DFT results

We ran r2SCAN+rVV10 on C13H18O3 in P21 and found that its a-axis hole effective mass is 6.3 m_e and its hole mass along the b-axis is 11 m_e.